Computed values

## Rn [#194]
BEEF-vdW results
shear modulus (Hill average): 1.25 GPa
Young's modulus (Hill average): 3.29 GPa
energy relative to the fcc structure: -0.03 meV/atom
Poisson's ratio (Hill average): 0.316

## LiC2N3 [Cmcm]
rVV10 results
shear modulus (Hill average): 17.06 GPa
Young's modulus (Hill average): 44.02 GPa
Poisson's ratio (Hill average): 0.290

## Al8PAs4Sb3 [R3m]
PET-MAD-S 1.6 (machine-learned potential) results
shear modulus (Hill average): 34.95 GPa
Young's modulus (Hill average): 88.07 GPa
elastic constant C11: 111.4 GPa
elastic constant C12: 37.78 GPa
elastic constant C13: 31.13 GPa
elastic constant C33: 127.5 GPa

## Cd$_4$HgTe$_2$Se$_3$ [#8]
PBEsol results
remark: doubtful: it relaxed to a cell whose proportions differ from the given one's by over 8%
shear modulus (Hill average): 14.15 GPa
Young's modulus (Hill average): 38.56 GPa
elastic constant C11: 70.12 GPa
elastic constant C12: 37.47 GPa
elastic constant C13: 32.95 GPa
elastic constant C33: 75.09 GPa

## TiRu$_4$NiAl$_2$ [#166]
SevenNet-l3i5 (machine-learned potential) results
shear modulus (Hill average): 60.66 GPa
Young's modulus (Hill average): 167.5 GPa
elastic constant C11: 313.2 GPa
elastic constant C12: 192.2 GPa
elastic constant C13: 190.3 GPa
elastic constant C33: 329.1 GPa

## Mn$_3$Ir [#223]
MACE-MPA-0 (machine-learned potential) results
remark: not the ground state
shear modulus (Hill average): 90.27 GPa
Young's modulus (Hill average): 232.8 GPa
elastic constant C11: 389.7 GPa
elastic constant C12: 81.70 GPa
elastic constant C44: 62.16 GPa
Poisson's ratio (Hill average): 0.289

## Ir$_7$Zn [#225]
PET-MAD-S 1.6 (machine-learned potential) results
shear modulus (Hill average): 154.8 GPa
Young's modulus (Hill average): 390.1 GPa
elastic constant C11: 422.1 GPa
elastic constant C12: 196.0 GPa
elastic constant C44: 191.0 GPa
Poisson's ratio (Hill average): 0.260

## VCo$_2$Pb [#225]
r2SCAN results
remark: doubtful: this method may have relaxed the cell to another structure than the given one
shear modulus (Hill average): 46.36 GPa
Young's modulus (Hill average): 127.6 GPa